DFT results

MACE-MPA-0 (machine-learned potential) gives Sc6AsP2Sb3 in C2/m a volume of 22 Å³/atom.
r²SCAN+D3(BJ) gives Sn3SSe5 in No. 157 a volume of 26 Å³/atom.
PET-MAD-S 1.6+D3(BJ) (machine-learned potential) predicts that Zn2CdHg2Se2Te3 in No. 1 has a volume of 30 Å³/atom.
r²SCAN predicts that Lu4CS3 in No. 65 has a volume of 19 Å³/atom.